Computed values

crystal; space group; system; method; remark; maximum site-projected spin moment [μB]
Fe5Co3PdNi; P4mm; (110)-oriented surface, 7.6 Å slab; DFT-PBEsol; -; 2.989
rhombohedral neodymium oxyfluoride; -; (11-20)-oriented surface, 3.9 Å slab; HSEsol; -; 2.838
cesium nickel bromide (CsNiBr3); P6_3/mmc; -; HISS; -; 1.690
VMo2CrO6; R3; -; r²SCAN-L; doubtful; 1.900
Mg15PdC8; F-43m; -; DFT-PBEsol; doubtful; 0.052
NaTl2CrCl6; P-3m1; (11-20)-oriented surface, 13.8 Å slab; vdW-DF; -; 2.944
MgMnF4; C2/c; (010)-oriented surface, 10.8 Å slab; DFT-HSE06; -; 4.451
MnB2GeO6; R-3; -; DFT (LDA); -; 4.573
Ca3CoMnO6; R-3c; -; DFT (LDA); -; 2.551
ZrTaCr2O8; Cmmm; -; DFT-HSE06; -; 2.593
SrVAlS4; P4/nbm; -; DFT (LDA); -; 1.727
CsMnInCl6; P312; (11-20)-oriented surface, 13.1 Å slab; vdW-DF2; -; 4.426
BeZnTe2; Pmc2_1; neutral Zn on the Te site (site 1 of 2), 32 atoms per supercell; DFT-PBEsol; doubtful: the result may have an error that comes from the set-up or the analysis; 0.202
La2FeSnO6; R-3; (11-20) surface, 8.7 Å film; DFT-r2SCAN; not the ground state; 3.878
ordered Hf0.5ZrTi0.5MoO6; P1; -; vdW-DF; -; 1.510
Mg2Sc2MnS6; -; (110) film, about 10 Å thick (on the ordered crystal's own axes); mBEEF; -; 4.399